Crystal & Space group & Method & Result \\
\hline
C$_{6}$H$_{16}$Cl$_{2}$N$_{2}$ & P2$_{1}$/c, monoclinic & r2SCAN+rVV10 & carbon phonon band centre 851 1/cm; hydrogen phonon band centre 1718 1/cm; nitrogen phonon band centre 716 1/cm; chlorine phonon band centre 120 1/cm \\
Rh2Sn & Pnma & DFT-r2SCAN & rhodium phonon band centre 145 1/cm; tin phonon band centre 152 1/cm \\
AgMnSnS4 & Imma & DFT-r2SCAN & first moment of the normalized phonon density of states 195 1/cm; θ$_{D}$ (from mean phonon frequency) 375 K; widest phononic band gap 0 1/cm; zero-point energy 36.3 meV/atom; specific isochoric heat capacity c$_{v}$ at T = 298 K 0.390 J/(g K) \\
MgFe$_{2}$O$_{5}$ (magnesium iron oxide) & Cmcm, orthorhombic & r2SCAN+U & first moment of the normalized phonon density of states 372 1/cm; θ$_{D}$ (from mean phonon frequency) 714 K; widest phononic band gap 32 1/cm; zero-point energy 69.2 meV/atom; specific isochoric heat capacity c$_{v}$ at T = 298 K 0.698 J/(g K) \\
C6H6CuN5 & Pmmn & r2SCAN+rVV10 & copper phonon band centre 131 1/cm; carbon phonon band centre 768 1/cm; nitrogen phonon band centre 568 1/cm; hydrogen phonon band centre 1593 1/cm \\
intermetallic La$_{5}$Ru$_{3}$Al$_{2}$ & I2$_{1}$3, cubic & DFT-r2SCAN & lanthanum phonon band centre 89 1/cm; ruthenium phonon band centre 96 1/cm; aluminum phonon band centre 243 1/cm \\
BaP$_{3}$ (barium phosphide) & C2/m, monoclinic & DFT-r2SCAN & barium phonon band centre 84 1/cm; phosphorus phonon band centre 266 1/cm \\
CaNbSbO$_{6}$ & P$\bar{3}$1c, trigonal & DFT-r2SCAN & calcium phonon band centre 190 1/cm; niobium phonon band centre 234 1/cm; antimony phonon band centre 229 1/cm; oxygen phonon band centre 450 1/cm \\
Ba(OH)I·4H2O & P-1 & r2SCAN+rVV10 & barium phonon band centre 92 1/cm; oxygen phonon band centre 365 1/cm; hydrogen phonon band centre 1637 1/cm; iodine phonon band centre 56 1/cm \\
ZrCu2Zn & Fm-3m & DFT-r2SCAN & zirconium phonon band centre 171 1/cm; copper phonon band centre 138 1/cm; zinc phonon band centre 146 1/cm \\
MnCr$_{2}$F$_{8}$ (manganese chromium fluoride) & I$\bar{4}$2m, tetragonal & r2SCAN+U & manganese phonon band centre 182 1/cm; chromium phonon band centre 335 1/cm; fluorine phonon band centre 320 1/cm \\
Cd(C2H6OS)2(SCN)2 & P-1 & r2SCAN+rVV10 & nitrogen phonon band centre 538 1/cm; hydrogen phonon band centre 1610 1/cm; cadmium phonon band centre 106 1/cm; carbon phonon band centre 701 1/cm; oxygen phonon band centre 413 1/cm; sulfur phonon band centre 315 1/cm \\
EuCoOS & P63mc & DFT-r2SCAN & first moment of the normalized phonon density of states 229 1/cm; θ$_{D}$ (from mean phonon frequency) 440 K; widest phononic band gap 123 1/cm; zero-point energy 42.6 meV/atom; specific isochoric heat capacity c$_{v}$ at T = 298 K 0.340 J/(g K) \\
YCuO3 & Pbcm & DFT-r2SCAN & yttrium phonon band centre 177 1/cm; copper phonon band centre 287 1/cm; oxygen phonon band centre 444 1/cm \\
NaTa$_{3}$O$_{8}$ (sodium tantalum oxide) & Ibam, orthorhombic & DFT-r2SCAN & sodium phonon band centre 145 1/cm; tantalum phonon band centre 183 1/cm; oxygen phonon band centre 475 1/cm \\
InRuO$_{4}$ (indium ruthenium oxide) & P2/c, monoclinic & DFT-r2SCAN & indium phonon band centre 166 1/cm; ruthenium phonon band centre 267 1/cm; oxygen phonon band centre 447 1/cm \\
CsMgBr3 & P63/mmc & r2SCAN+rVV10 & cesium phonon band centre 48 1/cm; magnesium phonon band centre 229 1/cm; bromine phonon band centre 98 1/cm \\
GeSb$_{2}$Se$_{4}$ & R3m, rhombohedral & r2SCAN+rVV10 & first moment of the normalized phonon density of states 111 1/cm; θ$_{D}$ (from mean phonon frequency) 212 K; widest phononic band gap 0 1/cm; zero-point energy 20.6 meV/atom; specific isochoric heat capacity c$_{v}$ at T = 298 K 0.269 J/(g K) \\
AgRhTeO6 & P-31c & DFT-r2SCAN & first moment of the normalized phonon density of states 353 1/cm; θ$_{D}$ (from mean phonon frequency) 678 K; widest phononic band gap 39 1/cm; zero-point energy 65.7 meV/atom; specific isochoric heat capacity c$_{v}$ at T = 298 K 0.395 J/(g K) \\
matteuccite (NaHSO$_{4}$·H$_{2}$O) & - & DFT-r2SCAN & sodium phonon band centre 180 1/cm; hydrogen phonon band centre 1683 1/cm; sulfur phonon band centre 671 1/cm; oxygen phonon band centre 474 1/cm \\
barringerite (Fe$_{2}$P) & - & DFT-r2SCAN & iron phonon band centre 218 1/cm; phosphorus phonon band centre 325 1/cm \\
weberite-type Nd$_{3}$NbO$_{7}$ & Pnma, orthorhombic & DFT-r2SCAN & neodymium phonon band centre 138 1/cm; niobium phonon band centre 253 1/cm; oxygen phonon band centre 397 1/cm \\
TaF$_{5}$ (tantalum fluoride) & C2/m, monoclinic & r2SCAN+rVV10 & tantalum phonon band centre 177 1/cm; fluorine phonon band centre 330 1/cm \\
PrPS & Pnma & DFT-r2SCAN & praseodymium phonon band centre 119 1/cm; phosphorus phonon band centre 264 1/cm; sulfur phonon band centre 238 1/cm \\